Computed values

CuSnNS (No. 166)
functional: PET-OMat-S (machine-learned potential)
elastic constant C11: 136.4 GPa
elastic constant C12: 108.7 GPa
elastic constant C13: 37.25 GPa
elastic constant C33: 134.6 GPa
elastic constant C44: 0.12 GPa

Ti2MoPd (No. 123)
functional: GGA-PBEsol
remark: doubtful: the k-mesh, or the interpolation on it, may be too coarse
elastic constant C11: 268.0 GPa
elastic constant C12: 157.1 GPa

IrSi2 (No. 225), at the lattice parameters of CoSi2
functional: SevenNet-0 (machine-learned potential)
elastic constant C11: 352.8 GPa
elastic constant C12: 394.8 GPa
elastic constant C44: -5.55 GPa

Sn2N2Se (No. 194)
functional: r²SCAN
remark: doubtful: the cell is unstable against strain in DFT
elastic constant C11: 115.9 GPa
elastic constant C12: 189.8 GPa
elastic constant C13: 79.64 GPa
elastic constant C33: 194.2 GPa
elastic constant C44: -60.33 GPa